Computed values

Q: What does PBEsol give for Ca3MgF8 [Cmmm] (-3% biaxial strain in the (010) plane, other dimensions held)?
A: The E$_{strained}$ − E$_{unstrained}$ is 17.59 meV atom⁻¹ and the average of the two in-plane principal stresses (tension taken as positive) is -7.975 GPa.

Q: What does PBEsol give for the La-Ag compound La$_3$Ag [P6$_3$/mmc, No. 194] (under an applied pressure of 1 GPa)?
A: The cell volume per atom is 28 Å³/atom.